We ran r2SCAN+U on PrNiO3 [Pnma] (remark: 4f moments left out) and found that its net magnetization is 0.20 μ_B/atom. When rhombohedral RuZn₂H₆ [#148] is calculated with r2SCAN, the net magnetization is 0.00 μ_B/atom. When Ti4NiAg2 [I4/mmm] is calculated with r2SCAN (remark: the magnetic order is undecided), the net magnetization is 0.00 μ_B/atom. When tetragonal CdBeTe₂ [#115] is calculated with r2SCAN+rVV10, the net magnetization is 0.00 μ_B/atom. When monoclinic As2Se3 [P21/c] is calculated with r2SCAN+D4, the net magnetization is 0.00 μ_B/atom. We ran r2SCAN+rVV10 on orthorhombic LiZnAlS₃ [#36] and found that its net magnetization is 0.00 μ_B/atom. When monoclinic Bi₄W₂TeO₁₅ [#15] is calculated with r2SCAN+U, the net magnetization is 0.00 μ_B/atom. When CrB-type niobium monoboride is calculated with r2SCAN, the net magnetization is 0.00 μ_B/atom. When triclinic Sr₁₆Ca₈Ti₂₃TeO₇₂ [#1] is calculated with r2SCAN, the net magnetization is 0.00 μ_B/atom. When Sr11P6O2 [Ibam] is calculated with r2SCAN, the net magnetization is 0.00 μ_B/atom. When AlV(P2O7)2 [P21/c] is calculated with r2SCAN+rVV10, the net magnetization is 0.00 μ_B/atom. When tetragonal CuIn₂AsTe₂ [#119] is calculated with r2SCAN+rVV10, the net magnetization is 0.00 μ_B/atom. When Ta4TeSe4S3 [R3m] is calculated with r2SCAN+D4, the net magnetization is 0.00 μ_B/atom. We ran B3LYP on Ca27HgC27Se8 [P-6m2] and found that its net magnetization is 0.00 μ_B/atom. We ran r2SCAN on monoclinic AgGe₁₀O₁₆ [#5] and found that its net magnetization is 0.00 μ_B/atom. We ran r2SCAN on tetragonal La₄₇HfAl₁₆ [#139] and found that its net magnetization is 0.00 μ_B/atom.